* dipolar dissociation (DD) channel e⁻ + PO$_{2}$I → O⁻ + [POI]⁺ + e⁻ (gas phase): PBE0-D3(BJ)//ωB97X-D3(BJ) (remark: not checked against measurements) thermochemical threshold energy at 0 K 13.30 eV
* decomposition of adsorbed CH$_{3}$C(CH)NC(CH$_{3}$)(O)O to adsorbed CH$_{3}$C(CH)N and adsorbed CH$_{3}$C(O)O on the Cu(111) surface: harmonic transition-state theory on r2SCAN+rVV10//rev-vdW-DF2 (remark: the same calculation in rev-vdW-DF2 missed its lab check on barriers) log10 of the forward rate constant in s⁻¹ (200 °C) 10.1, log10 of the forward rate constant in s⁻¹ (300 °C) 10.6, log10 of the forward rate constant in s⁻¹ (400 °C) 11.0, log10 of the backward rate constant in s⁻¹ (300 °C, per site at unit coverages) 1.4